Calculated properties

Within optB88-vdW, a Li substitutional on Mg (Li_Mg) in AlYMgGe2 in P3m1 (x_Li = 25%) is found to have an electronic density of states near the Fermi level (within about 0.4 eV) of 0.214 states/eV per atom.
A neutral Au antisite on the Ca site (Au_Ca) (next to 2 Au and 14 Zn) in Zn9Au2Ca3 in C2/m (28 atoms per supercell) was studied in HSE06, where its electronic density of states near the Fermi level (within about 0.4 eV) equals 0.314 states/eV per atom.
Ga substituting for Si (3-fold site) in Ca2RuSi2 in C2/m (1 in 12) was studied in WC, where its electronic density of states near the Fermi level (within about 0.4 eV) equals 0.536 states/eV per atom.
A Zn substitutional on Ag (Zn_Ag) in Al3Ag2Ca2 in C2/m (1 out of 12) was studied in GGA-PBEsol, where its electronic density of states near the Fermi level (within about 0.4 eV) equals 0.483 states/eV per atom.